Computed values

We ran DFT (LDA) on Al-doped tetragonal (P42/nmc) Hf0.5Zr0.5O2 with Al on 6.25% of cation sites and compensating vacancies on 1.56% of O sites (coherent with the (111) plane of the polar phase at +1% biaxial strain, in its own most stable orientation, one SQS supercell (Hf15Zr15Al2O63)) (remark: not checked against measurements; the tetragonal cell is distorted, and is tetragonal only on average) and found that its shortest lattice parameter of the pseudocubic cell is 5.012 Å, its pseudocubic lattice parameter bpc, with apc ≤ bpc ≤ cpc is 5.013 Å and its longest pseudocubic axis is 5.138 Å.
We ran DFT (LDA) on Gd/Ta co-substituted Hf0.5Zr0.5O2 (monoclinic, P21/c) with cation fractions of 12.5% and 12.5%, respectively (zero pressure, one Hf12Zr12Gd4Ta4O64 SQS) (remark: not checked against measurements) and found that its shortest lattice parameter of the pseudocubic cell is 5.084 Å, its pseudocubic lattice parameter bpc, with apc ≤ bpc ≤ cpc is 5.196 Å and its longest pseudocubic axis is 5.230 Å.
When Al+P co-substituted Hf0.5Zr0.5O2 with the tetragonal P42/nmc structure (cation-site fractions: 9.38% Al, 9.38% P) (zero pressure, one Hf13Zr13Al3P3O64 SQS) is calculated with DFT-PBEsol (remark: not checked against measurements; the tetragonal cell is distorted, and is tetragonal only on average), the shortest lattice parameter of the pseudocubic cell is 4.963 Å, the pseudocubic lattice parameter bpc, with apc ≤ bpc ≤ cpc is 5.089 Å and the longest pseudocubic axis is 5.162 Å.
When tetragonal (P42/nmc) HfO2 with Al on 12.5% of the cation sites and Ta on 12.5% of the cation sites (stress-free, one quasi-random Hf24Al4Ta4O64 cell) is calculated with r²SCAN+rVV10 (remark: not checked against measurements; the tetragonal cell is distorted, and is tetragonal only on average), the shortest lattice parameter of the pseudocubic cell is 4.996 Å, the pseudocubic lattice parameter bpc, with apc ≤ bpc ≤ cpc is 5.031 Å and the longest pseudocubic axis is 5.216 Å.
We ran DFT (LDA) on Sc-doped tetragonal (P42/nmc) HfO2 with Sc on 6.25% of cation sites and compensating vacancies on 1.56% of O sites (coherent with the (001) plane of the polar phase at -3% biaxial strain, in its own most stable orientation, one SQS supercell (Hf30Sc2O63)) (remark: not checked against measurements) and found that its shortest lattice parameter of the pseudocubic cell is 4.827 Å, its pseudocubic lattice parameter bpc, with apc ≤ bpc ≤ cpc is 5.019 Å and its longest pseudocubic axis is 5.127 Å.
We ran DFT-PBEsol on Mg-substituted polar orthorhombic ZrO2 with Mg on 3.12% of cation sites and 1.56% of the O sites vacant to compensate it (coherent with the (111) plane of the polar phase at 0% biaxial strain, in its own most stable orientation, one SQS supercell (Zr31MgO63)) (remark: not checked against measurements) and found that its shortest lattice parameter of the pseudocubic cell is 5.054 Å, its pseudocubic lattice parameter bpc, with apc ≤ bpc ≤ cpc is 5.079 Å and its longest pseudocubic axis is 5.250 Å.
We ran DFT-r2SCAN on Si+Ti co-substituted ZrO2 with the tetragonal P42/nmc structure (cation-site fractions: 6.25% Si, 6.25% Ti) (zero pressure, one Zr28Si2Ti2O64 SQS) (remark: not checked against measurements; the tetragonal cell is distorted, and is tetragonal only on average) and found that its shortest lattice parameter of the pseudocubic cell is 5.043 Å, its pseudocubic lattice parameter bpc, with apc ≤ bpc ≤ cpc is 5.064 Å and its longest pseudocubic axis is 5.266 Å.
When Ca-doped tetragonal (P42/nmc) ZrO2 with Ca on 3.12% of cation sites and compensating vacancies on 1.56% of O sites (coherent with the (111) plane of the polar phase at +2% biaxial strain, in its own most stable orientation, one SQS supercell (Zr31CaO63)) is calculated with r²SCAN+rVV10 (remark: not checked against measurements; the tetragonal cell is distorted, and is tetragonal only on average), the shortest lattice parameter of the pseudocubic cell is 5.126 Å, the pseudocubic lattice parameter bpc, with apc ≤ bpc ≤ cpc is 5.128 Å and the longest pseudocubic axis is 5.241 Å.
We ran r²SCAN+rVV10 on La/Nb co-substituted ZrO2 (monoclinic, P21/c) with cation fractions of 6.25% and 6.25%, respectively (zero pressure, one Zr28La2Nb2O64 SQS) (remark: not checked against measurements) and found that its shortest lattice parameter of the pseudocubic cell is 5.154 Å, its pseudocubic lattice parameter bpc, with apc ≤ bpc ≤ cpc is 5.264 Å and its longest pseudocubic axis is 5.298 Å.
When m-ZrO2 (P21/c) (epitaxially strained to the (011) plane of the polar phase at +2% biaxial strain, in its own lowest-energy orientation) is calculated with DFT (LDA) (remark: not checked against measurements), the shortest lattice parameter of the pseudocubic cell is 4.897 Å, the pseudocubic lattice parameter bpc, with apc ≤ bpc ≤ cpc is 4.991 Å and the longest pseudocubic axis is 5.318 Å.
When monoclinic (P21/c) ZrO2 where Al and Ge occupy 12.5% and 6.25% of the cation sites and compensating vacancies occupy 3.12% of the O sites (zero pressure, one Zr26Al4Ge2O62 SQS) is calculated with DFT-HSE06 (remark: not checked against measurements), the shortest lattice parameter of the pseudocubic cell is 5.108 Å, the pseudocubic lattice parameter bpc, with apc ≤ bpc ≤ cpc is 5.110 Å and the longest pseudocubic axis is 5.304 Å.
When polar orthorhombic (Pca21) Hf0.5Zr0.5O2 with Si on 6.25% of the cation sites (clamped to the polar phase's (111) plane at 0% biaxial strain, in its own lowest orientation, one quasi-random Hf15Zr15Si2O64 cell) is calculated with r²SCAN+rVV10 (remark: not checked against measurements), the shortest lattice parameter of the pseudocubic cell is 5.029 Å, the pseudocubic lattice parameter bpc, with apc ≤ bpc ≤ cpc is 5.039 Å and the longest pseudocubic axis is 5.276 Å.
We ran DFT-HSE06 on P42/nmc Hf0.5Zr0.5O2 containing 12.5 cation% Nb and compensating cation vacancies on 3.12% of the cation sites (zero pressure, one Zr14Hf13Nb4O64 SQS) (remark: not checked against measurements; the tetragonal cell is distorted, and is tetragonal only on average) and found that its shortest lattice parameter of the pseudocubic cell is 5.055 Å, its pseudocubic lattice parameter bpc, with apc ≤ bpc ≤ cpc is 5.071 Å and its longest pseudocubic axis is 5.214 Å.
When Hf0.5Zr0.5O2:Ti (9.38 cat%) in the monoclinic P21/c phase (zero pressure, one Zr15Hf14Ti3O64 SQS) is calculated with DFT-r2SCAN (remark: not checked against measurements), the shortest lattice parameter of the pseudocubic cell is 5.106 Å, the pseudocubic lattice parameter bpc, with apc ≤ bpc ≤ cpc is 5.174 Å and the longest pseudocubic axis is 5.303 Å.
We ran DFT-HSE06 on tetragonal (P42/nmc) ZrO2 with Gd on 6.25% of the cation sites and Ta on 6.25% of the cation sites (stress-free, one quasi-random Zr28Gd2Ta2O64 cell) (remark: not checked against measurements) and found that its shortest lattice parameter of the pseudocubic cell is 5.093 Å, its pseudocubic lattice parameter bpc, with apc ≤ bpc ≤ cpc is 5.098 Å and its longest pseudocubic axis is 5.234 Å.
When monoclinic Hf0.5Zr0.5O2, space group P21/c, doped with magnesium (3.12% of cation sites) and containing 1.56% compensating oxygen vacancies (coherent with the (111) plane of the polar phase at -2% biaxial strain, in its own most stable orientation, one SQS supercell (Zr16Hf15MgO63)) is calculated with DFT-r2SCAN (remark: not checked against measurements; the monoclinic phase is strongly distorted), the shortest lattice parameter of the pseudocubic cell is 5.055 Å, the pseudocubic lattice parameter bpc, with apc ≤ bpc ≤ cpc is 5.166 Å and the longest pseudocubic axis is 5.361 Å.
When antipolar orthorhombic (Pbca) ZrO2 with Gd on 6.25% of the cation sites, Ce on 3.12% of the cation sites and compensating vacancies on 1.56% of the O sites (stress-free, one quasi-random Zr29Gd2CeO63 cell) is calculated with DFT-PBEsol (remark: not checked against measurements), the shortest lattice parameter of the pseudocubic cell is 5.064 Å, the pseudocubic lattice parameter bpc, with apc ≤ bpc ≤ cpc is 5.124 Å and the longest pseudocubic axis is 5.268 Å.
When HfO2 (Pca2₁) doped with Si at 6.25% of the cation sublattice (coherent with the (001) plane of the polar phase at 0% biaxial strain, in its own most stable orientation, one SQS supercell (Hf30Si2O64)) is calculated with DFT (LDA) (remark: not checked against measurements), the shortest lattice parameter of the pseudocubic cell is 4.948 Å, the pseudocubic lattice parameter bpc, with apc ≤ bpc ≤ cpc is 4.970 Å and the longest pseudocubic axis is 5.207 Å.
We ran DFT-r2SCAN on P21/c HfO2 co-doped with 12.5% Sc on the cation sublattice and 6.25% F on the anion sublattice (zero pressure, one Hf28Sc4O60F4 SQS) (remark: not checked against measurements) and found that its shortest lattice parameter of the pseudocubic cell is 5.125 Å, its pseudocubic lattice parameter bpc, with apc ≤ bpc ≤ cpc is 5.167 Å and its longest pseudocubic axis is 5.301 Å.
When antipolar orthorhombic (Pbca) Hf0.5Zr0.5O2 with Y on 6.25% of the cation sites, Sc on 6.25% of the cation sites and compensating vacancies on 3.12% of the O sites (stress-free, one quasi-random Hf14Zr14Y2Sc2O62 cell) is calculated with r²SCAN+rVV10 (remark: not checked against measurements), the shortest lattice parameter of the pseudocubic cell is 5.053 Å, the pseudocubic lattice parameter bpc, with apc ≤ bpc ≤ cpc is 5.095 Å and the longest pseudocubic axis is 5.224 Å.
When antipolar Hf0.5Zr0.5O2, orthorhombic, SG 61 (Pbca) (coherent with the (001) plane of the polar phase at +3% biaxial strain, in its own most stable orientation, one SQS supercell (Hf16Zr16O64)) is calculated with DFT-r2SCAN (remark: not checked against measurements), the shortest lattice parameter of the pseudocubic cell is 4.906 Å, the pseudocubic lattice parameter bpc, with apc ≤ bpc ≤ cpc is 5.202 Å and the longest pseudocubic axis is 5.425 Å.
We ran DFT-PBEsol on monoclinic ZrO2, space group P21/c, doped with dysprosium (12.5% of cation sites) and containing 3.12% compensating oxygen vacancies (zero pressure, one Zr28Dy4O62 SQS) (remark: not checked against measurements) and found that its shortest lattice parameter of the pseudocubic cell is 5.176 Å, its pseudocubic lattice parameter bpc, with apc ≤ bpc ≤ cpc is 5.227 Å and its longest pseudocubic axis is 5.326 Å.
We ran DFT-r2SCAN on monoclinic HfO2, space group P21/c, doped with yttrium (6.25% of cation sites) and containing 1.56% compensating oxygen vacancies (coherent with the (001) plane of the polar phase at +3% biaxial strain, in its own most stable orientation, one SQS supercell (Hf30Y2O63)) (remark: not checked against measurements) and found that its shortest lattice parameter of the pseudocubic cell is 5.109 Å, its pseudocubic lattice parameter bpc, with apc ≤ bpc ≤ cpc is 5.197 Å and its longest pseudocubic axis is 5.419 Å.
We ran DFT-PBEsol on Al-substituted polar orthorhombic HfO2 with Al on 6.25% of cation sites and 1.56% of the O sites vacant to compensate it (coherent with the (111) plane of the polar phase at -1% biaxial strain, in its own most stable orientation, one SQS supercell (Hf30Al2O63)) (remark: not checked against measurements) and found that its shortest lattice parameter of the pseudocubic cell is 4.989 Å, its pseudocubic lattice parameter bpc, with apc ≤ bpc ≤ cpc is 5.006 Å and its longest pseudocubic axis is 5.197 Å.
When tetragonal (P42/nmc) ZrO2 with Sr on 6.25% of the cation sites and compensating vacancies on 3.12% of the O sites (clamped to the polar phase's (111) plane at 0% biaxial strain, in its own lowest orientation, one quasi-random Zr30Sr2O62 cell) is calculated with DFT-PBEsol (remark: not checked against measurements), the shortest lattice parameter of the pseudocubic cell is 5.091 Å, the pseudocubic lattice parameter bpc, with apc ≤ bpc ≤ cpc is 5.123 Å and the longest pseudocubic axis is 5.180 Å.
When ZrO2:Ge (6.25 cat%) in the monoclinic P21/c phase (coherent with the (111) plane of the polar phase at +3% biaxial strain, in its own most stable orientation, one SQS supercell (Zr30Ge2O64)) is calculated with r²SCAN+rVV10 (remark: not checked against measurements), the shortest lattice parameter of the pseudocubic cell is 4.993 Å, the pseudocubic lattice parameter bpc, with apc ≤ bpc ≤ cpc is 5.190 Å and the longest pseudocubic axis is 5.324 Å.
When Ga/Nb co-substituted ZrO2 (monoclinic, P21/c) with cation fractions of 6.25% and 6.25%, respectively (zero pressure, one Zr28Ga2Nb2O64 SQS) is calculated with r²SCAN+rVV10 (remark: not checked against measurements), the shortest lattice parameter of the pseudocubic cell is 5.110 Å, the pseudocubic lattice parameter bpc, with apc ≤ bpc ≤ cpc is 5.178 Å and the longest pseudocubic axis is 5.308 Å.
When non-polar orthorhombic (Pbcn) HfO2 with Lu on 12.5% of the cation sites and Ta on 12.5% of the cation sites (stress-free, one quasi-random Hf24Lu4Ta4O64 cell) is calculated with DFT-PBEsol (remark: not checked against measurements), the shortest lattice parameter of the pseudocubic cell is 4.909 Å, the pseudocubic lattice parameter bpc, with apc ≤ bpc ≤ cpc is 5.210 Å and the longest pseudocubic axis is 5.727 Å.
When monoclinic (P21/c) HfO2 with Y on 3.12% of the cation sites, Sc on 3.12% of the cation sites and compensating vacancies on 1.56% of the O sites (stress-free, one quasi-random Hf30YScO63 cell) is calculated with DFT (LDA) (remark: not checked against measurements), the shortest lattice parameter of the pseudocubic cell is 5.064 Å, the pseudocubic lattice parameter bpc, with apc ≤ bpc ≤ cpc is 5.146 Å and the longest pseudocubic axis is 5.218 Å.
We ran DFT (LDA) on monoclinic (P21/c) Hf0.5Zr0.5O2 with Sb on 12.5% of the cation sites and compensating vacancies on 3.12% of the O sites (stress-free, one quasi-random Hf14Zr14Sb4O62 cell) (remark: not checked against measurements) and found that its shortest lattice parameter of the pseudocubic cell is 5.111 Å, its pseudocubic lattice parameter bpc, with apc ≤ bpc ≤ cpc is 5.148 Å and its longest pseudocubic axis is 5.313 Å.
When monoclinic (P21/c) HfO2 with Si on 12.5% of the cation sites, with the dopants filling adjacent cation planes in turn, normal to the polar phase's b axis (stress-free, Hf28Si4O64 cell) is calculated with DFT (LDA) (remark: not checked against measurements; the monoclinic phase is strongly distorted), the shortest lattice parameter of the pseudocubic cell is 4.973 Å, the pseudocubic lattice parameter bpc, with apc ≤ bpc ≤ cpc is 5.035 Å and the longest pseudocubic axis is 5.258 Å.
We ran DFT-r2SCAN on Ga-substituted polar orthorhombic Hf0.5Zr0.5O2 with Ga on 6.25% of cation sites and 1.56% of the O sites vacant to compensate it (coherent with the (111) plane of the polar phase at 0% biaxial strain, in its own most stable orientation, one SQS supercell (Hf15Zr15Ga2O63)) (remark: not checked against measurements) and found that its shortest lattice parameter of the pseudocubic cell is 5.038 Å, its pseudocubic lattice parameter bpc, with apc ≤ bpc ≤ cpc is 5.069 Å and its longest pseudocubic axis is 5.265 Å.